- copper [Fm3̄m], foreign Mo atom on the (111) crystal face, unreconstructed vicinal (557), A-type steps, 12.4 Å terraces, Mo substituting for a surface-layer Cu atom at the step foot, one per 7.6 Å of step length: DFT (PBEsol) Mo site moment, m(Mo) 0.0 μB
- Ru [P63/mmc], solute Mo on the (0001) surface, unreconstructed, with the B step (close-packed, with a triangular microfacet), on the vicinal (01-19) surface with terraces 10.5 Å wide on average, between A and B steps in turn, one Mo per 8.1 Å of step, with Mo in place of a top-layer Ru atom at the step's foot: r²SCAN+rVV10 on rescaled PBEsol geometries Mo site moment, m(Mo) 0.0 μB